DFT results

1. Sb3AsS6 [P21/m, No. 11]: r²SCAN+rVV10 convex hull distance ΔE_hull 73 meV atom⁻¹, energy of cohesion 3.20 eV per atom, mass density 4.25 g cm⁻³, heat of formation with spin-orbit effects included -0.202 eV per atom
2. La4BiSbN [Cmcm]: r²SCAN+rVV10 average net Bader charge per La atom 1.35 e, average net Bader charge per Bi atom -1.77 e, average net Bader charge per Sb atom -1.88 e, average net Bader charge per N atom -1.76 e
3. SrNb2As2 [I4/mmm]: r2SCAN average net Bader charge per Sr atom 1.45 e, average net Bader charge per Nb atom 0.74 e, average net Bader charge per As atom -1.46 e
4. PbS [Cmcm, No. 63]: r²SCAN+rVV10 CB effective mass mn* within the layers 1.7 mₑ, electron density-of-states effective mass 0.94 mₑ, effective DOS Nc (T = 300 K) 2.3e+19 per cm³, ΔE to next CB 2.00 eV, effective hole mass 0.26 mₑ, in-plane hole mass 0.18 mₑ [lab value: PbS (halite, Fm-3m): hole mass 0.1 m_e (density-of-states)]